Computed values

With r2SCAN, we obtain for GeLi3Pt4 in R-3m, no. 166 a crystallographic density D_x of 13.93 g/cc, a formation energy with respect to competing phases of 29 meV/atom, an E_coh per atom of 4.54 eV atom⁻¹ and a DOS at the Fermi level of 0.14 per eV per atom. With Meep, on r2SCAN, we obtain for AlBa2BiS5 in Pnma, no. 62 (gap: own, wavelength: 248, period: 100, width: 30, height: 150) an extinction ratio of the wire-grid polariser at a wavelength of 248 nm of 30.8 dB and a wire grid polarizer transmission (248 nm) of 46 %. With r2SCAN, we obtain for the (201) facet of CaPtSi in P2_13, no. 198 a vacuum work function of 3.91 eV. With r2SCAN, we obtain for BiCuO5V in P2_12_12_1, no. 19 an E_form of -1.74 eV atom⁻¹. With r2SCAN, we obtain for the (100) facet of ErNbOsRu in F-43m, no. 216 a surface energy per unit area of 2.35 J/m^2. With G0W0 from r2SCAN, we obtain for Na2CdF4 in Fd-3m (gap: G0W0) a calculated minimum direct G0W0 band gap without excitonic effects of 8.47 eV. Calculations on the (0001) facet of GeOs3Sc2 in R-3m, no. 166 with r2SCAN yield a vacuum work function of 3.29 eV. Calculations on Hf2In6Li6Ni8Pb2TiZr5 in Cm, no. 8 (temperature: 300) with r2SCAN yield a phonon thermal conductivity κ_ph in the direction where it is highest, from the Boltzmann equation with r2SCAN at room temperature of 5.07 W m⁻¹ K⁻¹, a direction-averaged phonon thermal conductivity of the isotopically pure crystal at room temperature from the Boltzmann transport equation with r2SCAN of 4.23 W m⁻¹ K⁻¹, a relative weight of four-phonon processes in the scattering of heat-conducting phonons at room temperature (r2SCAN Boltzmann transport) of 3.0 %, a phonon mean free path at 50% cumulative lattice thermal conductivity at room temperature (BTE, r2SCAN) of 81.6 nm, a r2SCAN-BTE κ_l ∥ a at room temperature of 3.92 W m⁻¹ K⁻¹ and a BTE-calculated b-direction phonon thermal conductivity κ_ph at room temperature in r2SCAN of 5.07 W m⁻¹ K⁻¹. Calculations on Be2Os2Sr in I4/mmm, no. 139 with SCAN yield a crystallographic density D_x of 9.66 g/cc and a DOS at the Fermi level of 0.69 per eV per atom. Calculations on AgAlAsP3Si2 in P1, no. 1 with r2SCAN yield an E_form of -0.28 eV atom⁻¹. Calculations on the (110) facet of AlNO2Si in Cc, no. 9 with r2SCAN yield a surface energy per unit area of 1.58 J/m^2. Calculations on O3W in R3c, no. 161 with r2SCAN yield a static ε_r of 37.6. In the lab, O3W (P21/c) shows a static permittivity of 300.